Calculated properties

DFT (r2SCAN) predicts that the (101) face of tetragonal Y₅Ru₄Ni (P4/mmm) (13.2-Å-thick slab) has a computed band gap of 0.0 eV.

HISS gives the (11-20) face of trigonal RbGaSbH (P3m1) (10.9-Å-thick slab) a computed band gap of 2.1 eV.

hybrid DFT (HSE06) predicts that rhombohedral Co₃Zn (R-3m) has a computed band gap of 0.0 eV.

hybrid DFT (HSE06) predicts that a (0001) film of AuCu2Sn4 (about 9 Å thick (on the ordered crystal's own axes), with In for the outermost Sn) has a computed band gap of 0.0 eV.

OFR2 gives the (100) face of orthorhombic Au₂AgIn₂ (Pmmn) (9.2-Å-thick slab) a computed band gap of 0.0 eV.

HSE12s gives orthorhombic Ni₅As₂ (Ibam) a computed band gap of 0.0 eV.

PBEsol+SOC gives cubic VMnRuCo (F-43m) a computed band gap of 0.0 eV.

DFT (r2SCAN) gives the (100) face of monoclinic Sn₂Te₅ (C2/m) (17.5-Å-thick slab) a computed band gap of 0.8 eV.

DFT (LDA) predicts that the (010) face of monoclinic Ga₃Al₂As₄Sb (Cm) (8.2-Å-thick slab) has a computed band gap of 1.0 eV.

BLYP gives tetragonal Rh₂Pd (I4/mmm) a computed band gap of 0.0 eV.

hybrid DFT (HSE06) predicts that tetragonal Mg₅Rh₄Pd (P4/mmm) has a computed band gap of 0.0 eV.

HSEsol predicts that orthorhombic TaMoS₄ (Pmma) has a computed band gap of 0.0 eV.

hybrid DFT (HSE06) predicts that monoclinic K₂SrZn₂Se₂S₂ (Cm) has a computed band gap of 2.7 eV.

hybrid DFT (HSE06) predicts that the (11-20) face of hexagonal Au₃Zn (P-6m2) (5.8-Å-thick slab) has a computed band gap of 0.0 eV.

hybrid DFT (HSE06) predicts that the (100) face of orthorhombic Cd₃Zn₂Se₂Te₃ (Imm2) (8.7-Å-thick slab) has a computed band gap of 2.1 eV.

optB88-vdW predicts that the (010) surface of ScZr2In3 (Cmmm) (13.3 Å film) has a computed band gap of 0.0 eV.